First-principles data

GeSe (germanium(II) selenide), sheet, +3% uniaxial strain along a shortest lattice vector, other dimensions held / HSE06 / VBM depth below vacuum: 4.78 eV